Simulation summary

At the WC level, rhombohedral InAu2Sb (space group #166) shows a density of states within about 0.2 eV of the Fermi level of 0.444 states/eV per atom and a mean Fermi velocity of 10.94 10⁵ m/s.
According to DFT (LDA), monoclinic Mo2GaC (space group #12) has a density of states within about 0.2 eV of the Fermi level of 0.908 states/eV per atom and a mean Fermi velocity of 3.471 10⁵ m/s.
According to DFT-PBEsol, orthorhombic Mo2SiGe (space group #65) has a density of states within about 0.2 eV of the Fermi level of 0.812 states/eV per atom, a mean Fermi velocity of 5.404 10⁵ m/s, a shear modulus (Hill average) of 58.46 GPa, a Young's modulus (Hill average) of 159.8 GPa, a Poisson's ratio (Hill average) of 0.367 and a longitudinal speed of sound in a polycrystal of 5.793 km/s.
According to DFT (LDA), Y2ScGa6 (space group P6/mmm) has a density of states within about 0.2 eV of the Fermi level of 0.455 states/eV per atom.
At the PBEsol+SOC level, rhombohedral MgCrF6 (space group #148) shows a density of states within about 0.2 eV of the Fermi level of 0.866 states/eV per atom, a largest spin moment on one atom of 1.899 μB and a largest orbital moment on one atom, in size of 0.108 μB.
According to DFT (LDA), Ti2CN (space group Pnnm) has a density of states within about 0.2 eV of the Fermi level of 0.448 states/eV per atom.
At the DFT-PBEsol level, orthorhombic HfTiCoNi (space group #38) shows a density of states within about 0.2 eV of the Fermi level of 0.850 states/eV per atom, a mean Fermi velocity of 2.594 10⁵ m/s, a shear modulus (Hill average) of 31.92 GPa, a Young's modulus (Hill average) of 90.09 GPa, a Poisson's ratio (Hill average) of 0.411 and a longitudinal speed of sound in a polycrystal of 4.612 km/s.
At the DFT-HSE06 level, WRu2Ir (space group P4/mmm) shows a density of states within about 0.2 eV of the Fermi level of 0.468 states/eV per atom and a mean Fermi velocity of 5.918 10⁵ m/s.